Calculated properties

Pd4Te (space group Fdd2), (010) surface by r2SCAN meta-GGA => surface energy 0.9 J/m²
CdInSbTe (space group Pmn21), temperature: 600, bands: hse06, carriers: electrons, doping: 19 by AMSET without the carriers' screening of phonons (r2SCAN's bands fitted to HSE06's, with spin-orbit coupling) => relative contribution of polar optical phonons to electron scattering in the pure crystal at 600 K 94 %, electron POP scattering rate at 600 K (undoped crystal) 24.7 per ps, AMSET n-type conductivity at 600 K for n = 10¹⁹ cm⁻³ 728 S/cm, S (AMSET, ne = 10¹⁹ cm⁻³, T = 600 K) -85 uV/K
PtGe2 (space group Fm-3m) by r2SCAN meta-GGA => heat of formation -0.3 eV per atom
ordered Mg0.5Zn0.5O (space group Pmc21) by r2SCAN meta-GGA => shear modulus G 46 GPa, modulus of elasticity in tension 124 GPa